Computed values

## TiMo$_3$N$_4$ (No. 187), -1.6% uniaxial deformation along [11-20]
DFT (PBEsol) results
density of states N(E) averaged over approximately E$_F$ ± 0.2 eV: 0.431 states/eV per atom
strain energy E$_s$: 4.229 meV per atom
uniaxial stress (tension positive): -8.796 GPa

## TaTi$_2$CoSi$_4$ (No. 47)
DFT (PBEsol) results
density of states N(E) averaged over approximately E$_F$ ± 0.2 eV: 0.819 states/eV per atom